compound	space group	system	method	remark	maximum zone-center phonon frequency (no LO-TO splitting) [cm⁻¹]
In6GaAlN8	P3m1	-	MACE-MPA-0 (machine-learned potential)	without LO-TO splitting	632
tetragonal WGe₂	I4/mmm	under 1.5 GPa	DFT-r2SCAN	without LO-TO splitting	277
AlB2-type YB₂	P6/mmm	(0001) biaxial strain, ε = +2.4%	PET-OMat-S (machine-learned potential)	without LO-TO splitting	558
tetragonal PdCoSi₄	P4/mmm	ε_biax = +2.25% in the (001) plane, all other strains zero	DFT-PBEsol	without LO-TO splitting	369
ZnIn₂S₄	-	two-dimensional (2D) nanosheet, under an in-plane biaxial strain of +2.4%	DFT-PBE	without LO-TO splitting	354
tetragonal InAlP₂	P4̄m2	+0.5% axial strain in the [110] direction	PET-OMAD-S+D3(BJ) (machine-learned potential)	without LO-TO splitting	426
rhombohedral In₃GaSbP₃	R3m	(0001) biaxial strain, ε = -1.5%	DFT-r2SCAN	without LO-TO splitting	317
monoclinic CoNi₃GeSi₃	Pm	-	MACE-MPA-0 (machine-learned potential)	without LO-TO splitting	365